When Mg2Cd5HgTe8 (Cm) is calculated with SevenNet-0+D3(BJ) (machine-learned potential), the polycrystalline shear modulus in the Voigt-Reuss-Hill approximation is 8.37 GPa, the Young's modulus E in the Hill approximation is 23.42 GPa and the polycrystalline Poisson's ratio ν (Hill average) is 0.399.

When Ag at the Zn position (Ag_Zn) in CdZnTe2 (P3m1) (1 in every 9 substituted) is calculated with HSE, the energy of substitution is 1.60 eV.

When HfNb2C3 (P-3m1) is calculated with MS-PBEl, the DOS within ~0.2 eV of EF is 0.268 states/eV per atom.

When SrMgAg (P4/nmm) is calculated with PET-OMat-S (machine-learned potential), the volume is 28.9 Å^3/atom.

We ran GGA-PBEsol on Sc4Ga2O (100) (I4/mmm) (film thickness 4.2 Å) and found that its E_vac − EF is 3.05 eV.

When ZrAsS (Immm) is calculated with GGA-PBEsol, the volume is 18.6 Å^3/atom.

We ran B3LYP on V substituting for Sn in SnPtO4 (P2/m) (1 in 4) and found that its calculated width of the largest electronic gap close to EF is 2.095 eV, its calculated E_LUMO − E_HOMO is 2.095 eV, its net spin magnetic moment per cell is 1 μB and its largest atomic spin magnetic moment is 0.897 μB.

When Pb2Cd2S3Te (010) (Cm) (film thickness 4.1 Å) is calculated with GGA-PBEsol (remark: doubtful: the cells may differ in a second way, such as a distortion that only some of them made, so their differences needn't come from the stated change), the surface formation energy is 0.23 J m-2.

When ScTi4Rh5 (P4/mmm) is calculated with r²SCAN, the volume is 15.1 Å^3/atom.

When Ba2Lu2CuAgS6 (Amm2) is calculated with PBEsol+U, the hole effective mass mh* harmonically averaged over directions is 0.521 m₀.

We ran GGA-PBEsol on Nb4V2Mo3 (10-10) (P-3m1) (film thickness 3.9 Å) and found that its DOS within ~0.2 eV of EF is 1.540 states/eV per atom.

When FeCo2Ni (P4mm) is calculated with GGA-PBEsol, the lowest Γ-point phonon frequency excluding acoustic modes (imaginary reported as negative) is 151.3 cm⁻¹.

We ran r²SCAN on Pd2Ni3 (10-11) (R-3m) (film thickness 4.5 Å) and found that its E_vac − EF is 4.78 eV.

We ran TASK on Ti3Co2Ga3 (P-62m) and found that its calculated band gap Eg is 0.00 eV.

We ran BEEF-vdW on Cd3Zn2SeTe4 (100) (I-4m2) (film thickness 6.6 Å) and found that its calculated band gap Eg is 1.17 eV.

We ran HSE on Al at the Zn position (Al_Zn) in Mg5Zn3 (P63/mcm) (1 in every 12 substituted) and found that its DOS within ~0.4 eV of EF is 0.316 states/eV per atom.